Crystal & Space group & Case & Theory & Hole conductivity effective mass (directional harmonic mean) [m_e] & E_strain [meV per atom] & avg. in-plane stress (+ = tension) [GPa] \\
\hline
YSc₆InN₈ & C2/m & ε_biax = +1.5% in the (001) plane & DFT-PBEsol & 0.380 & 6.469 & 5.897 \\
SnPbO₃ & Amm2 & ε_biax = -1.2% in the (001) plane & DFT-PBEsol & 0.869 & 3.767 & -3.445 \\